Simulation summary

1. SiS2 (Pa-3, No. 205): PET-OMat-S+D3(BJ) (machine-learned potential) structural energy difference relative to the C2/m form 227.7 meV atom⁻¹
2. CrVO4-type GaPO4 (Cmcm, No. 63), using the AlPO4 cell parameters: r2SCAN average distance from each atom to its closest neighbor 1.582 Å, ⟨d⟩ from the Ga site to its 6 NNs 1.955 Å
3. Zr4S5Se2Te (P3m1, No. 156), P = 4 GPa: r²SCAN+D3(BJ) atomic volume 22.2 A^3/atom
4. HgZn3S2Se2 (R3m, No. 160), (0001)-plane biaxial strain: -1%: MACE-MPA-0 (machine-learned potential) energy difference ΔE with respect to the unstrained lattice 1.466 meV atom⁻¹, mean in-plane stress σ∥ (positive = tensile) -1.018 GPa
5. BaSr3Zr4O12 (Amm2, No. 38): PBEsol atomic volume 13.9 A^3/atom
6. Zn2PN3 (Cmc21), +2.4% uniaxial strain along [100]: HSE06 computed direct band gap 4.943 eV, energy difference ΔE with respect to the unstrained lattice 5.352 meV atom⁻¹, σ (uniaxial, tension positive) 6.743 GPa
7. Nb2CoAl3 (Cmmm, No. 65): r2SCAN (remark: doubtful) ΔHf -0.33 eV atom⁻¹
8. MnSb4Se7 (C2/m), spins up-up-down: LDA maximum local spin moment 4.276 μ_B
9. InGa3Al4N2P6 (Cm, No. 8): PBEsol atomic volume 18.7 A^3/atom
10. C9H6FNO3Te (P-1, No. 2): rVV10 atomic volume 10.9 A^3/atom
11. ReCoGe (P-62m, No. 189): MS-PBEl (remark: doubtful: it includes the strain energy of another functional's geometry) ΔHf 0.05 eV atom⁻¹
12. Al3B4N4P3 (Imm2, No. 44): rev-vdW-DF2 atomic volume 10.7 A^3/atom
13. KVCl6 (F-43m, No. 216): AM05 (remark: doubtful) hole effective mass (harmonic mean over directions) 1.945 m_e
14. TeSeO4 (Ima2, No. 46), -4.5% (100) biaxial strain, out-of-plane dimension fixed: r2SCAN computed direct band gap 3.253 eV
15. Mo5RuGe2 (P-4m2): r²SCAN+D3(BJ)-ATM computed bandgap 0.00 eV
16. MgCu2PbSe4 (I-4, No. 82): PET-OMAD-S (machine-learned potential) bulk modulus B 54 GPa
17. CaSc2HfO6 (P4/mmm, No. 123): PBEsol atomic volume 12.2 A^3/atom
18. Al6Se5S (P3m1, No. 156): r²SCAN+D3(BJ) atomic volume 24.3 A^3/atom
19. BaFeS2O8 (P-3m1, No. 164), under uniaxial strain of +1.5% in the [0001] direction: HSE06 average lateral strain -0.336 %
20. LuNbCo4 (F-43m): HSE06 density of electronic states g(E) within roughly 0.2 eV on either side of the Fermi level 0.538 states/eV per atom
21. Ta3Zr3VBi2 (P-62m): LDA (remark: doubtful: it includes the strain energy of another functional's geometry) ΔHf -0.08 eV atom⁻¹
22. Os2Fe4GaSn (Amm2), -2.4% biaxial strain in the (010) plane: MACE-MPA-0 (machine-learned potential) atomic volume 13.4 A^3/atom
23. MgC2 (I4/mmm, No. 139): rVV10 computed direct band gap 3.473 eV
24. Li2TlAsI6 (R-3, No. 148): PBEsol bulk modulus B 13 GPa